Task: estimate the hybrid DFT (HSE06) result for In<sub>5</sub>PAs<sub>2</sub>Sb<sub>2</sub> (space group Imm2) (+3.6% [100]/[001] shear strain).
Answer: calculated minimum direct band gap 0.254 eV